{"formula": "In vacancy near the interface of In0.5Ga0.5As strained in-plane to the InP(001) lattice", "case": "2.2 Å into the In0.5Ga0.5As from interface 1, at a site bonded to 4 As", "xc": "HSE", "remark": "one site in one model; a metastable level; the defect moves or rebonds away from this site; this method missed its lab check; includes rebonding", "ET,vert(+3→+2) − EV(In0.5Ga0.5As) [eV]": 0.79, "reorganisation energy released in charge state +2 after vertical charge transition from +3 [eV]": 0.65, "ΔQ between the relaxed geometries of charge states +3 and +2 [amu^½ Å]": 30.4}
{"formula": "interstitial hydrogen close to the interface between Al2O3 and In0.5Ga0.5As(110)", "case": "8.0 Å into the In0.5Ga0.5As from interface 2, the lower (110) face of In0.5Ga0.5As against Al2O3, bonded to 1 As at charge +1, bonded to 1 Ga at charge -1", "xc": "HSE", "remark": "one site in one model; one charge is only metastable; this method missed its lab check", "ET,vert(0→+1) − EV(In0.5Ga0.5As) [eV]": 0.69, "reorganisation energy released in charge state +1 after vertical charge transition from 0 [eV]": 0.39, "ΔQ between the relaxed geometries of charge states +1 and 0 [amu^½ Å]": 3.4}